## OsSi (osmium monosilicide) (space group Pm$\bar{3}$m), random vacancies on the Os sublattice, c = 6.1/100 per lattice site, or 12% relative to Os sites only
GGA-PBEsol results
shortest Os–Os distance: 2.85 Å
shortest Os–Si distance: 2.39 Å
shortest Si–Si distance: 2.53 Å